Computed values

Compound & Symmetry & Theory & Remark & Alloy formation enthalpy from the P6/mmm parent compounds YB2 and YC2 [meV per atom] \\
\hline
YBC & P-6m2, #187 & vdW-DF-cx & doubtful: it includes the strain energy of another functional's geometry & -145.4 \\